Computed values

1. CrRh5Pt6 (space group Immm): r²SCAN μ_0M_s 0.062 T, electron spin polarisation at εF -9 %